Calculations on HfZn3 (P-3m1, #164) with r2SCAN yield a magnetization M of 0.00 μB per atom.
Calculations on BaSn3 (R-3m) (no spin) with r2SCAN yield a D_calc of 5.69 g/cc, a cohesive energy of 3.44 eV per atom and a DOS at EF of 0.039 per eV per atom.